Calculated properties

formula, symmetry, case, theory, remark, result
Hf2PtS3Se3, Cm, -, MACE-MPA-0+D3(BJ) (machine-learned potential), -, Voigt–Reuss–Hill shear modulus 17.56 GPa; aggregate Young's modulus Y (VRH) 44.92 GPa; νH 0.279
cubic Sr2Ir (110), "Fm-3m, cubic", 7.6 Å film, PBEsol, -, γ_surf 0.71 J m-2
tetragonal CaAl2Se4, "I422, tetragonal", -, HSE06, -, enthalpy of formation -1.34 eV/atom
monoclinic CdC4N2H4Cl2 (100), "C2/m, monoclinic", 5.8 Å film, PBEsol, -, E_vac − E_CBM 4.16 eV
SrCaSi4, I-4m2, "Na substituting for Ca, 1 in 5", HSE06, -, energy of substitution 1.75 eV
tetragonal Ag5Cu2 (110), "I4/mmm, tetragonal", 10.0 Å film, r2SCAN+SOC, doubtful: it includes the strain energy of another functional's geometry, γ_surf 1.12 J m-2
tetragonal Sc2Zn2Al, "P4/mbm, tetragonal", -, AM05, doubtful, electronic density of states near the Fermi level (within about 0.2 eV) 0.649 states/eV per atom
orthorhombic Ca2MgPt4Ge3, "C222, orthorhombic", -, r2SCAN, -, a 5.791 angstrom; b-axis lattice constant 6.082 angstrom; unit cell dimension c 10.73 angstrom
HfTa2WC4, P2/m, -, HISS+SOC, doubtful: it includes the strain energy of another functional's geometry, mixing enthalpy with respect to R-3m Ta3WC4 and R-3m Hf3WC4 -23.11 meV atom⁻¹
tetragonal RuPd2NiGe2 (001), "P42/nmc, tetragonal", 6.4 Å film, PBEsol, doubtful, electronic density of states near the Fermi level (within about 0.2 eV) 1.255 states/eV per atom
rhombohedral ordered Cd0.5Hg0.5S, "R-3m, rhombohedral", "Au_{Hg} center, 1 in 7", HSE06, -, computed width of the largest electronic gap close to EF 1.613 eV; computed energy of the lowest unoccupied state relative to the highest occupied state 0.000 eV
tetragonal ordered AuBr0.5I0.5, "P42cm, tetragonal", -, PET-OMat-S+D3(BJ) (machine-learned potential), -, cell volume per atom 29.1 Å³ per atom
tetragonal WCo2Ga, "P4/mmm, tetragonal", "neutral Co_{W} center, 32-atom cell", PBEsol, -, electronic density of states near the Fermi level (within about 0.4 eV) 0.744 states/eV per atom
orthorhombic La2Au4Ag3 (001), "Fmmm, orthorhombic", 14.5 Å film, HSE06, -, computed band gap Eg 0.00 eV
Y3Ni2CuAl3, -, "slab cut parallel to the (10-10) plane, about 12 Å thick (on the ordered crystal's own axes)", PBEsol+SOC, -, computed band gap Eg 0.00 eV
Ca2Pt4CuGe3, P-4m2, "neutral Pt vacancy (site 2 of 3), 30-atom cell", optB88-vdW, -, electronic density of states near the Fermi level (within about 0.4 eV) 0.449 states/eV per atom